Crystal, Space group, Case, Method, Distance between the film's outermost nuclei [Å], Shortest distance between two atoms [Å]
beryllium hydride, I-42d, "(110) facet, 5.6 Å film", HSE06 hybrid DFT, 5.066, 1.345